Relaxed structures from a DFT study of Ni on Al's site in AlAs (F-43m)

They can include metastable forms and reference structures, such as a clean host or a free molecule. Learned potentials proposed many of the starting structures, and made any amorphous part.

A periodic cell (Al127As128Ni, net moment 3 μB), relaxed in DD-r2SCAN (12.1% exact exchange):
256
Lattice="-11.335 11.335 11.335 11.335 -11.335 11.335 11.335 11.335 -11.335" pbc="T T T"
Al 11.331 8.517 -8.517
Al 8.517 11.332 -8.517
As 7.083 7.084 -7.084
As 12.749 7.094 -7.094
As 9.918 9.918 -7.084
As 7.094 12.749 -7.094
Al 5.666 5.667 -5.666
Al 11.333 5.673 -5.673
Al 8.501 8.501 -5.668
Al 5.672 11.334 -5.673
As 12.75 4.254 -4.254
As 9.917 7.084 -4.25
As 7.084 9.917 -4.25
As 4.254 12.751 -4.254
As 7.081 4.249 -4.249
As 4.248 7.082 -4.249
Al 5.663 2.831 -2.831
Al 11.334 2.836 -2.836
Al 17.002 2.834 -2.833
Al 2.831 5.664 -2.831
Al 8.499 5.666 -2.834
Al 14.168 5.669 -2.835
Al 5.666 8.5 -2.834
Al 11.334 8.501 -2.834
Al 2.835 11.335 -2.836
Al 8.501 11.335 -2.834
Al 5.668 14.169 -2.835
Al 2.833 17.003 -2.834
As 1.374 1.374 -1.374
As 7.084 1.417 -1.416
As 12.751 1.418 -1.418
As 18.418 1.417 -1.416
As 4.24 4.241 -1.414
As 9.917 4.251 -1.417
As 15.585 4.251 -1.417
As 1.416 7.085 -1.416
As 7.08 7.081 -1.416
As 12.751 7.084 -1.417
As 4.25 9.918 -1.417
As 9.916 9.917 -1.416
As 1.417 12.752 -1.418
As 7.084 12.752 -1.417
As 4.25 15.586 -1.417
As 1.417 18.419 -1.417
Ni -0.001 0 0
Al 5.666 0 0
Al 11.335 0 0
Al 17.003 0 0
Al 2.817 2.818 0.004
Al 8.501 2.834 0
Al 14.168 2.834 0
Al -0.001 5.667 0
Al 5.661 5.662 0.002
Al 11.334 5.667 0
Al 2.833 8.501 0
Al 8.499 8.499 0
Al -0.001 11.335 0
Al 5.667 11.335 0
Al 2.833 14.169 0
Al -0.001 17.003 0
As 1.374 -1.374 1.374
As 7.084 -1.416 1.417
As 12.751 -1.418 1.418
As 18.419 -1.417 1.417
As -1.375 1.374 1.374
As 4.25 1.417 1.417
As 9.918 1.418 1.418
As 15.585 1.416 1.417
As 1.416 4.251 1.417
As 7.084 4.251 1.418
As 12.751 4.251 1.417
As -1.417 7.085 1.417
As 4.25 7.085 1.418
As 9.917 7.084 1.417
As 1.417 9.919 1.418
As 7.083 9.918 1.417
As -1.419 12.752 1.418
As 4.25 12.752 1.417
As 1.416 15.586 1.417
As -1.417 18.419 1.417
Al 5.663 -2.831 2.832
Al 11.334 -2.836 2.836
Al 17.002 -2.834 2.834
Al 2.817 0.003 2.818
Al 8.501 0 2.834
Al 14.168 0 2.834
Al 0.002 2.818 2.818
Al 5.666 2.834 2.834
Al 11.334 2.836 2.836
Al 17.006 2.831 2.832
Al -2.832 5.664 2.832
Al 2.833 5.667 2.834
Al 8.501 5.669 2.835
Al 14.169 5.666 2.834
Al -0.001 8.501 2.834
Al 5.668 8.501 2.835
Al 11.334 8.501 2.834
Al -2.836 11.335 2.836
Al 2.835 11.335 2.836
Al 8.5 11.335 2.834
Al -0.001 14.169 2.834
Al 5.666 14.17 2.834
Al -2.834 17.003 2.834
Al 2.831 17.006 2.832
As 7.081 -4.249 4.249
As 4.24 -1.414 4.241
As -1.414 4.241 4.241
As 15.588 4.249 4.249
As -4.249 7.082 4.249
As 4.248 15.588 4.249
As 12.751 -4.255 4.255
As 9.918 -1.417 4.251
As 15.585 -1.418 4.251
As 1.416 1.417 4.251
As 7.084 1.418 4.251
As 12.751 1.417 4.251
As 4.25 4.251 4.251
As 9.918 4.254 4.255
As 1.417 7.085 4.251
As 7.085 7.086 4.253
As 12.752 7.084 4.251
As -1.418 9.918 4.251
As 4.254 9.919 4.255
As 9.918 9.918 4.251
As -4.255 12.751 4.255
As 1.416 12.752 4.251
As 7.084 12.753 4.251
As -1.418 15.586 4.251
Al 5.666 -5.666 5.667
Al 11.333 -5.673 5.673
Al 2.831 -2.831 5.664
Al 8.499 -2.834 5.667
Al 14.168 -2.835 5.669
Al 0 0 5.667
Al 5.661 0.001 5.662
Al 11.334 0 5.668
Al -2.832 2.831 5.664
Al 2.833 2.834 5.667
Al 8.501 2.835 5.669
Al 14.169 2.834 5.667
Al -5.667 5.666 5.667
Al 0.001 5.662 5.662
Al 5.668 5.668 5.669
Al 11.336 5.673 5.673
Al -2.834 8.5 5.667
Al 2.834 8.501 5.669
Al 8.503 8.503 5.671
Al -5.674 11.333 5.673
Al -0.001 11.335 5.668
Al 5.672 11.336 5.673
Al -2.836 14.169 5.669
Al 2.833 14.17 5.667
As 7.083 -7.084 7.084
As 12.748 -7.094 7.094
As 9.917 -4.25 7.085
As 4.248 -4.249 7.082
As 1.416 -1.416 7.085
As 7.08 -1.416 7.081
As 12.752 -1.417 7.084
As -1.417 1.416 7.085
As 4.25 1.418 7.085
As 9.917 1.417 7.084
As -4.249 4.249 7.082
As 1.417 4.251 7.085
As 7.085 4.253 7.086
As 12.752 4.251 7.085
As -7.084 7.084 7.084
As -1.417 7.081 7.081
As 4.253 7.086 7.086
As 9.92 7.094 7.094
As -4.251 9.917 7.085
As 1.416 9.918 7.085
As 7.094 9.921 7.095
As -7.095 12.749 7.094
As -1.418 12.752 7.084
As 4.25 12.753 7.085
Al 11.331 -8.517 8.518
Al 8.501 -5.668 8.502
Al 5.666 -2.834 8.5
Al 11.334 -2.834 8.501
Al 2.833 0 8.502
Al 8.499 0 8.499
Al 0 2.834 8.502
Al 5.668 2.835 8.501
Al 11.334 2.834 8.501
Al -2.834 5.666 8.5
Al 2.834 5.669 8.502
Al 8.503 5.671 8.504
Al -5.668 8.501 8.501
Al -0.001 8.499 8.5
Al 5.67 8.504 8.504
Al 11.338 8.517 8.518
Al -8.518 11.332 8.518
Al -2.834 11.335 8.502
Al 2.833 11.335 8.502
Al 8.517 11.338 8.518
As 9.917 -7.084 9.918
As 7.084 -4.251 9.918
As 4.25 -1.417 9.919
As 9.916 -1.416 9.917
As 1.417 1.418 9.919
As 7.083 1.417 9.918
As -1.418 4.251 9.919
As 4.254 4.254 9.919
As 9.918 4.251 9.919
As -4.251 7.084 9.918
As 1.416 7.084 9.918
As 7.094 7.094 9.921
As -7.085 9.918 9.918
As -1.417 9.917 9.918
As 4.25 9.918 9.919
As 9.96 9.961 9.961
Al 8.517 -8.517 11.332
Al 5.672 -5.673 11.334
Al 2.835 -2.836 11.335
Al 8.501 -2.834 11.335
Al -0.001 0 11.335
Al 5.667 0 11.335
Al -2.836 2.836 11.335
Al 2.835 2.836 11.335
Al 8.501 2.834 11.335
Al -5.673 5.673 11.334
Al -0.001 5.667 11.335
Al 5.672 5.673 11.337
Al -8.518 8.517 11.332
Al -2.834 8.501 11.335
Al 2.833 8.501 11.335
Al 8.517 8.517 11.338
As 7.094 -7.094 12.749
As -7.095 7.094 12.749
As 4.254 -4.255 12.752
As 1.417 -1.418 12.752
As 7.084 -1.417 12.752
As -1.419 1.418 12.752
As 4.25 1.417 12.752
As -4.255 4.254 12.752
As 1.416 4.251 12.752
As 7.084 4.251 12.753
As -1.418 7.084 12.753
As 4.25 7.084 12.753
Al 5.668 -2.835 14.169
Al 2.833 0 14.169
Al -0.001 2.834 14.169
Al 5.666 2.834 14.17
Al -2.836 5.669 14.169
Al 2.833 5.666 14.17
As 4.25 -1.418 15.586
As 1.416 1.416 15.586
As 4.248 4.249 15.589
As -1.418 4.251 15.586
Al 2.833 -2.834 17.003
Al -0.001 0 17.004
Al -2.835 2.834 17.003
Al 2.831 2.831 17.006
As 1.416 -1.417 18.419
As -1.418 1.417 18.419

A periodic cell (Al127As128Ni, charge -1, net moment 2 μB), relaxed in DD-r2SCAN (12.1% exact exchange):
256
Lattice="-11.335 11.335 11.335 11.335 -11.335 11.335 11.335 11.335 -11.335" pbc="T T T"
As 12.678 9.947 -9.947
As 9.944 12.679 -9.945
Al 11.346 8.515 -8.515
Al 8.513 11.347 -8.513
As 7.084 7.085 -7.084
As 12.747 7.082 -7.082
As 9.913 9.913 -7.085
As 7.081 12.748 -7.081
Al 5.669 5.67 -5.67
Al 11.338 5.667 -5.667
Al 8.504 8.504 -5.67
Al 5.666 11.338 -5.667
Al 11.332 11.333 -5.68
As 7.088 4.253 -4.253
As 4.252 7.089 -4.253
As 12.752 4.248 -4.248
As 9.919 7.084 -4.25
As 7.083 9.919 -4.25
As 4.247 12.752 -4.247
Al 5.668 2.838 -2.838
Al 11.335 2.832 -2.832
Al 17.013 2.825 -2.825
Al 2.837 5.668 -2.838
Al 8.503 5.669 -2.834
Al 14.171 5.665 -2.832
Al 5.669 8.504 -2.834
Al 11.337 8.502 -2.836
Al 2.832 11.335 -2.832
Al 8.502 11.337 -2.836
Al 5.665 14.172 -2.832
Al 2.824 17.013 -2.825
As 1.453 1.452 -1.451
As 7.08 1.417 -1.416
As 12.753 1.416 -1.416
As 18.429 1.413 -1.413
As 9.917 4.25 -1.415
As 15.588 4.248 -1.416
As 4.268 4.269 -1.419
As 1.416 7.08 -1.416
As 7.092 7.092 -1.417
As 12.752 7.084 -1.416
As 4.249 9.918 -1.415
As 9.92 9.921 -1.418
As 1.416 12.753 -1.416
As 7.083 12.752 -1.416
As 4.248 15.589 -1.416
As 1.413 18.43 -1.413
Al 5.652 0.001 -0.001
Al 11.333 0.001 -0.001
Al 17.014 -0.002 0.002
Al 2.836 2.836 -0.03
Al 8.496 2.833 0
Al 14.172 2.833 0.002
Al 19.87 2.794 0.029
Al 0.001 5.652 -0.001
Al 5.675 5.676 -0.002
Al 11.334 5.667 0.002
Al 2.832 8.497 0
Al 8.505 8.506 0.001
Al 0 11.334 -0.001
Al 5.667 11.335 0.002
Al 2.832 14.172 0.002
Al -0.003 17.015 0.002
Al 2.793 19.871 0.029
As 7.078 -1.416 1.416
As 12.752 -1.414 1.414
As 18.419 -1.422 1.422
As 4.235 1.415 1.413
As 9.916 1.417 1.418
As 15.588 1.417 1.417
As 1.414 4.235 1.413
As 7.081 4.25 1.419
As 12.752 4.251 1.419
As -1.416 7.079 1.416
As 4.249 7.082 1.419
As 9.918 7.085 1.42
As 1.416 9.916 1.418
As 7.084 9.918 1.42
As -1.415 12.753 1.414
As 4.25 12.752 1.419
As 1.416 15.589 1.417
As -1.422 18.42 1.422
Al 5.658 -2.834 2.834
Al 11.333 -2.829 2.829
Al 17.004 -2.831 2.831
Al 2.793 -0.029 2.799
Al 8.495 -0.001 2.833
Al 14.171 0.002 2.833
Al -0.03 2.793 2.8
Al 5.654 2.825 2.826
Al 11.333 2.835 2.836
Al 17.008 2.834 2.835
Al -2.834 5.659 2.834
Al 2.824 5.655 2.826
Al 8.498 5.666 2.836
Al 14.168 5.669 2.838
Al -0.002 8.496 2.833
Al 5.665 8.499 2.836
Al 11.333 8.502 2.84
Al -2.83 11.334 2.829
Al 2.834 11.333 2.836
Al 8.502 11.334 2.84
Al 0.002 14.172 2.833
Al 5.668 14.168 2.838
Al -2.831 17.005 2.831
Al 2.833 17.009 2.835
As 12.751 -4.243 4.243
As 4.241 -1.412 4.242
As 1.413 1.413 4.241
As 7.08 1.417 4.249
As -1.413 4.241 4.242
As 4.247 4.248 4.249
As 1.417 7.08 4.249
As -4.243 12.752 4.243
As 7.081 -4.25 4.251
As 9.915 -1.417 4.251
As 15.584 -1.416 4.251
As 12.751 1.417 4.252
As 9.918 4.253 4.254
As 15.585 4.251 4.251
As -4.251 7.082 4.251
As 7.084 7.085 4.253
As 12.752 7.086 4.255
As -1.417 9.916 4.251
As 4.252 9.919 4.254
As 9.919 9.919 4.257
As 1.417 12.752 4.252
As 7.086 12.752 4.255
As -1.416 15.585 4.251
As 4.25 15.586 4.251
Al 5.67 -5.671 5.671
Al 11.336 -5.659 5.66
Al 2.833 -2.835 5.661
Al 8.499 -2.836 5.669
Al 14.169 -2.831 5.666
Al 5.659 -0.003 5.661
Al 11.333 0 5.668
Al -2.836 2.834 5.661
Al 2.824 2.825 5.657
Al 8.497 2.833 5.666
Al 14.167 2.837 5.67
Al -5.671 5.67 5.671
Al -0.004 5.66 5.661
Al 5.664 5.664 5.665
Al 11.331 5.675 5.676
Al -2.837 8.5 5.669
Al 2.833 8.498 5.666
Al 8.501 8.501 5.676
Al -5.66 11.337 5.659
Al -0.001 11.334 5.668
Al 5.674 11.332 5.676
Al -2.832 14.169 5.666
Al 2.836 14.168 5.67
As 7.086 -7.087 7.088
As 12.754 -7.067 7.067
As 4.25 -4.251 7.084
As 9.915 -4.253 7.086
As 1.416 -1.417 7.081
As 7.08 -1.416 7.083
As 12.749 -1.417 7.086
As -1.417 1.417 7.081
As 4.248 1.417 7.082
As 9.916 1.417 7.085
As 1.416 4.248 7.082
As -4.252 4.251 7.084
As 7.083 4.251 7.085
As 12.751 4.254 7.087
As -7.088 7.086 7.088
As -1.417 7.081 7.083
As 4.25 7.084 7.085
As 9.922 7.093 7.094
As -4.254 9.916 7.086
As 1.417 9.917 7.085
As 7.092 9.923 7.094
As -7.067 12.755 7.067
As -1.418 12.75 7.086
As 4.253 12.752 7.087
Al 11.365 -8.5 8.5
Al 8.509 -5.68 8.511
Al 5.668 -2.837 8.502
Al 11.334 -2.838 8.502
Al 2.832 -0.002 8.498
Al 8.499 -0.002 8.501
Al -0.003 2.833 8.498
Al 5.665 2.833 8.498
Al 11.332 2.837 8.503
Al -2.838 5.669 8.502
Al 2.832 5.665 8.498
Al 8.499 5.674 8.502
Al -5.681 8.509 8.511
Al -0.002 8.5 8.501
Al 5.674 8.5 8.502
Al 11.306 8.536 8.542
Al -2.839 11.335 8.502
Al 2.837 11.333 8.502
Al 8.535 11.306 8.542
Al -8.499 11.365 8.499
As 9.921 -7.1 9.921
As 7.086 -4.255 9.918
As 4.25 -1.418 9.918
As 9.917 -1.419 9.918
As 1.416 1.416 9.917
As 7.083 1.417 9.918
As 4.247 4.248 9.918
As -1.419 4.251 9.918
As 9.918 4.254 9.919
As -4.255 7.086 9.918
As 1.416 7.084 9.918
As 7.081 7.082 9.923
As -7.1 9.922 9.92
As -1.419 9.917 9.918
As 4.254 9.918 9.919
As 9.945 9.945 9.992
Ni 11.393 -11.273 11.274
Al 5.674 -5.675 11.339
Al 2.834 -2.835 11.337
Al 8.502 -2.839 11.337
Al 0 0.001 11.336
Al 5.667 -0.001 11.335
Al -2.836 2.835 11.337
Al 2.832 2.832 11.335
Al 8.502 2.837 11.333
Al -5.676 5.675 11.339
Al -0.002 5.667 11.335
Al 5.666 5.667 11.332
Al -2.84 8.502 11.337
Al 2.836 8.502 11.333
Al 8.513 8.514 11.323
As 7.092 -7.094 12.747
As -7.094 7.093 12.747
As 4.252 -4.254 12.752
As 1.416 -1.418 12.754
As 7.084 -1.419 12.752
As -1.418 1.417 12.754
As 4.249 1.415 12.753
As 1.415 4.25 12.753
As -4.255 4.253 12.752
As 7.083 4.25 12.751
As -1.42 7.085 12.752
As 4.249 7.084 12.751
Al 5.665 -2.835 14.171
Al 2.832 0 14.174
Al -0.001 2.833 14.174
Al 5.669 2.834 14.166
Al -2.836 5.666 14.171
Al 2.834 5.669 14.166
As 4.249 -1.419 15.588
As 1.416 1.417 15.59
As -1.42 4.249 15.589
As 4.252 4.253 15.581
Al 2.824 -2.826 17.016
Al 0.001 0.001 17.018
Al -2.826 2.825 17.016
Al 2.837 2.838 17.002
As 1.414 -1.413 18.435
As -1.413 1.415 18.435

A periodic cell (Al127As128Ni, charge -2, net moment 1 μB), relaxed in DD-r2SCAN (12.1% exact exchange):
256
Lattice="-11.335 11.335 11.335 11.335 -11.335 11.335 11.335 11.335 -11.335" pbc="T T T"
Al 11.378 8.55 -8.55
As 7.088 7.088 -7.088
As 12.744 7.09 -7.09
As 9.917 9.922 -7.103
As 7.075 12.749 -7.073
Al 5.673 5.673 -5.673
Al 11.342 5.674 -5.674
Al 8.515 8.515 -5.685
Al 5.665 11.342 -5.664
As 7.088 4.253 -4.253
As 4.253 7.086 -4.252
As 9.919 7.087 -4.255
As 7.086 9.918 -4.254
As 12.752 4.25 -4.25
As 4.244 12.752 -4.243
Al 5.66 2.838 -2.838
Al 11.337 2.833 -2.833
Al 17.025 2.817 -2.816
Al 2.839 5.659 -2.836
Al 8.504 5.672 -2.839
Al 14.174 5.663 -2.833
Al 5.671 8.503 -2.837
Al 11.338 8.503 -2.841
Al 2.829 11.336 -2.829
Al 8.502 11.338 -2.841
Al 5.662 14.174 -2.83
Al 2.819 17.02 -2.819
As 1.402 1.376 -1.375
As 7.077 1.417 -1.416
As 12.755 1.416 -1.416
As 18.445 1.411 -1.41
As 15.591 4.247 -1.417
As 4.261 4.259 -1.414
As 9.917 4.25 -1.417
As 1.416 7.076 -1.416
As 7.091 7.091 -1.417
As 12.752 7.084 -1.418
As 4.25 9.916 -1.416
As 9.92 9.92 -1.419
As 1.414 12.755 -1.414
As 7.084 12.752 -1.417
As 4.247 15.59 -1.415
Al 5.64 0.001 -0.001
Al 11.335 0 0
Al 17.029 -0.001 0.001
Al 2.803 2.805 -0.048
Al 8.493 2.832 -0.003
Al 14.177 2.832 0.003
Al 0 5.641 0.001
Al 5.67 5.669 -0.007
Al 11.335 5.667 0
Al 2.831 8.493 -0.002
Al 8.505 8.505 0
Al -0.001 11.334 0
Al 5.667 11.335 0.001
Al 2.831 14.177 0.004
As 1.35 -1.351 1.351
As 7.075 -1.416 1.416
As 12.754 -1.416 1.416
As 18.437 -1.415 1.415
As -1.376 1.376 1.403
As 4.231 1.417 1.414
As 9.915 1.414 1.415
As 15.593 1.416 1.417
As 1.414 4.232 1.415
As 7.08 4.248 1.417
As 12.753 4.25 1.417
As -1.417 7.076 1.417
As 4.248 7.08 1.418
As 9.918 7.085 1.419
As 1.415 9.915 1.416
As 7.084 9.918 1.419
As -1.415 12.755 1.415
As 4.25 12.754 1.418
As 1.415 15.595 1.416
Al 5.654 -2.836 2.836
Al 11.336 -2.832 2.833
Al 17.02 -2.82 2.821
Al 2.784 -0.044 2.785
Al 8.493 -0.004 2.832
Al 14.177 0.002 2.832
Al 19.864 0.048 2.804
Al -0.048 2.805 2.804
Al 5.649 2.82 2.82
Al 11.334 2.829 2.83
Al 17.011 2.836 2.84
Al 2.82 5.649 2.821
Al -2.837 5.659 2.84
Al 8.497 5.663 2.832
Al 14.167 5.671 2.839
Al -0.003 8.493 2.832
Al 5.663 8.497 2.833
Al 11.332 8.503 2.843
Al -2.83 11.335 2.83
Al 2.832 11.334 2.832
Al 8.503 11.332 2.843
Al 0.003 14.177 2.832
Al 5.671 14.168 2.84
Al -2.82 17.02 2.82
Al 2.835 17.015 2.836
As 12.751 -4.248 4.249
As 4.245 -1.41 4.245
As 15.589 -1.417 4.249
As 1.413 1.417 4.232
As 7.079 1.416 4.248
As 4.246 4.246 4.247
As 9.917 4.243 4.245
As 1.417 7.08 4.249
As 7.082 7.082 4.249
As 4.248 9.918 4.249
As -4.244 12.752 4.245
As -1.416 15.59 4.248
As 7.083 -4.252 4.252
As 9.916 -1.418 4.251
As 12.753 1.416 4.251
As -1.414 4.259 4.262
As 15.583 4.253 4.254
As -4.253 7.086 4.254
As 12.752 7.086 4.255
As -1.417 9.916 4.251
As 9.918 9.919 4.259
As 1.417 12.754 4.251
As 7.087 12.753 4.257
As 4.251 15.586 4.252
Al -0.002 0.001 5.641
Al 2.819 2.82 5.65
Al 5.673 -5.674 5.674
Al 11.342 -5.671 5.672
Al 2.835 -2.836 5.655
Al 8.502 -2.84 5.672
Al 14.173 -2.832 5.664
Al 5.66 -0.008 5.661
Al 11.334 -0.001 5.668
Al -2.839 2.838 5.661
Al 8.495 2.83 5.663
Al 14.166 2.838 5.672
Al -5.674 5.673 5.674
Al -0.008 5.669 5.671
Al 5.661 5.661 5.662
Al 11.327 5.665 5.666
Al -2.838 8.503 5.672
Al 2.832 8.497 5.664
Al 8.498 8.495 5.676
Al -5.665 11.342 5.666
Al 0 11.335 5.668
Al 5.671 11.328 5.672
Al -2.831 14.174 5.663
Al 2.839 14.168 5.672
As 7.089 -7.09 7.09
As 12.75 -7.083 7.083
As 4.251 -4.252 7.084
As 9.917 -4.257 7.088
As 1.415 -1.416 7.076
As 7.084 -1.417 7.085
As 12.751 -1.419 7.085
As -1.417 1.417 7.077
As 4.247 1.416 7.08
As 9.917 1.417 7.085
As 1.416 4.248 7.081
As 7.081 4.247 7.082
As -4.254 4.253 7.088
As 12.751 4.254 7.087
As -7.089 7.088 7.089
As -1.418 7.091 7.092
As 4.248 7.082 7.083
As 9.92 7.074 7.076
As -4.255 9.918 7.087
As 1.418 9.918 7.085
As 7.082 9.919 7.083
As -7.074 12.749 7.076
As -1.418 12.752 7.085
As 4.257 12.753 7.088
Al 11.393 -8.543 8.544
Al 8.518 -5.691 8.519
Al 5.671 -2.84 8.502
Al 11.337 -2.843 8.503
Al 2.831 -0.004 8.493
Al 8.501 -0.002 8.502
Al -0.004 2.832 8.494
Al 5.662 2.83 8.496
Al 11.331 2.841 8.503
Al -2.839 5.672 8.505
Al 2.831 5.663 8.498
Al 8.496 5.674 8.497
Al -5.686 8.515 8.516
Al -0.001 8.505 8.506
Al 5.676 8.495 8.499
Al 11.287 8.532 8.53
Al -2.842 11.338 8.503
Al 2.842 11.332 8.503
Al 8.543 11.276 8.544
As 9.924 -7.111 9.925
As 7.087 -4.257 9.918
As 4.25 -1.418 9.917
As 9.918 -1.42 9.919
As 1.414 1.414 9.916
As 7.084 1.417 9.918
As 4.244 4.243 9.918
As -1.418 4.25 9.918
As 9.918 4.258 9.919
As -4.256 7.087 9.92
As 1.418 7.085 9.919
As 7.075 7.074 9.921
As 12.748 7.104 9.918
As -7.104 9.922 9.918
As -1.42 9.92 9.921
As 4.258 9.919 9.919
As 9.959 9.932 9.959
Ni 11.294 -11.295 11.295
Al 5.671 -5.671 11.343
Al 2.832 -2.832 11.337
Al 8.503 -2.843 11.338
Al -0.001 0 11.336
Al 5.667 -0.001 11.335
Al -2.834 2.833 11.337
Al 2.829 2.829 11.335
Al 8.503 2.841 11.332
Al -5.675 5.674 11.343
Al -0.001 5.668 11.336
Al 5.665 5.665 11.328
Al 11.333 5.695 11.334
Al -2.842 8.503 11.339
Al 2.842 8.503 11.333
Al 8.529 8.532 11.288
Al 8.543 -8.543 11.394
Al -8.551 8.55 11.379
As -7.09 7.09 12.745
As 9.917 7.104 12.749
As 7.082 -7.083 12.751
As 4.248 -4.248 12.752
As 1.415 -1.416 12.755
As 7.084 -1.419 12.752
As -1.417 1.416 12.756
As 4.25 1.416 12.754
As -4.251 4.25 12.753
As 1.416 4.25 12.754
As 7.086 4.254 12.752
As -1.419 7.084 12.753
As 4.254 7.086 12.753
Al 5.663 -2.832 14.174
Al 2.831 0.002 14.177
Al 0.002 2.832 14.178
Al 5.671 2.838 14.167
Al -2.833 5.663 14.175
Al 2.838 5.671 14.168
As 4.249 -1.417 15.59
As 1.416 1.416 15.594
As -1.418 4.247 15.592
As 4.253 4.253 15.584
Al 2.82 -2.82 17.021
Al 0 -0.001 17.03
Al -2.817 2.817 17.026
Al 2.839 2.836 17.011
As 1.414 -1.415 18.438
As -1.411 1.411 18.446
Al 2.803 0.048 19.865
